First-principles data

bare, distorted (100) surface of cubic TaN, surface Ta atom (bonded to 5 N, and to N of the adsorbate; 0.5 Å below the adsorbate-free surface's top heavy atom; one of 3 alike) beside intact adsorbed Zr(NEtMe)4, surface coverage 0.65 nm⁻²
functional: r2SCAN+rVV10
remark: the thin slab distorts; the surface is metastable, as it has a lower form
smallest bond length d(Ta–N): 2.20 Å
maximum bond distance r_max(Ta–N): 2.31 Å
Ta–N bond length to the adsorbate: 2.34 Å